Simulation summary

Within DFT (r2SCAN), the (10-10) CdMn3Te4 surface (P-3m1) (7.3 Å thick) (remark: not the ground state) is found to have a DOS near EF (about ±0.2 eV) of 0.505 states/eV per atom, a spin polarisation in the vicinity of the Fermi level of -12.42 % and a largest atomic spin magnetic moment of 4.323 μB.